Computed values

## CoSn3F3 [No. 204], element: Sn
r2SCAN+rVV10, harmonic results
one-dimensional root-mean-square displacement of tin at 298 K from r2SCAN: 0.084 Å